First-principles data

formula, case, theory, remark, ¹⁷O Fermi contact term [MHz], principal value of A(¹⁷O) with the smallest magnitude [MHz], oxygen-17 principal hyperfine parameter A of intermediate magnitude [MHz], largest-magnitude ¹⁷O A-tensor principal component [MHz]
amorphous InGaZnO4 of low density (5.24 g/cm³), "O atom (neighbours Zn at 1.87 Å (which has 4 O), Zn at 1.97 Å (4 O), In at 2.06 Å (5 O); 2.54 Å from the defect) at interstitial H (charge 0; as H on metal; nearest metals Zn at 1.7 Å, In at 2.2 Å, Zn at 2.5 Å, Ga at 2.8 Å and In at 3.1 Å)", HSE06 on r2SCAN geometries, a learned potential made the glass; the structure isn't a minimum in HSE06; this form is never the stable one in HSE06, -25.6, -8.5, -8.7, -59.5